| Compound | Symmetry | Case | experimental value | Functional | Remark | Result |
|---|---|---|---|---|---|---|
| Ba2AlNbO6 | Fm-3m | +2.4% uniaxial strain along [111] | - | PBEsol | - | static dielectric constant 29 |
| ordered Mg$_{0.4}$Zn$_{0.6}$Te | R3m | - | - | PBEsol | - | static dielectric constant 10 |
| K2NiF4-type F$_4$Rb$_2$Zn | - | - | - | PBEsol | - | lowest optical phonon at the zone centre (negative if imaginary) 75.34 cm⁻¹; mean lattice thermal conductivity at 300 K 1.853 W/(m K); lattice thermal conductivity across the c axis at 300 K 1.976 W/(m K); lattice thermal conductivity along the c axis at 300 K 1.608 W/(m K); mean lattice thermal conductivity at 300 K with a single isotope of each element 1.856 W/(m K) |
| indium gallium aluminum sulfide In2GaAlS4 | I-4, tetragonal | - | - | LDA | doubtful: it includes the strain energy of another functional's geometry | formation energy -0.6 eV per atom |
| CdS$_3$Zn$_2$ | Cc | at 4 GPa | - | r²SCAN | - | lattice constant a 6.673 Å; lattice constant b 11.62 Å; lattice constant c 6.641 Å; density 4.630 g/cm³; mean distance to the nearest neighbour 2.328 Å; shortest distance from Zn to its first shell of neighbours 2.290 Å |
| BaCuFeO$_5$Y | P4mm | +2% uniaxial deformation along [001], cell otherwise fixed | - | PBEsol | not the ground state | density of states within about 0.2 eV of the Fermi level 0.214 states/eV per atom; spin polarisation near the Fermi level -14.89 %; largest spin moment on one atom 3.282 μB; energy relative to the unstrained cell 1.673 meV/atom; uniaxial stress, positive in tension 2.018 GPa |
| ilmenite TiNiO3 | R-3 | - | ordered moment 2.25 μB (ilmenite, for Ni) | vdW-DF2 | not the ground state | largest spin moment on one atom 1.523 μB |
| B$_2$MgS$_3$Se | Cm | (100) biaxial strain, ε$_∥$ = +2.25%, ε$_⊥$ = 0 | - | HSE06 | - | calculated smallest direct gap 3.166 eV; energy relative to the unstrained cell 6.867 meV/atom; mean in-plane stress, positive in tension 2.580 GPa |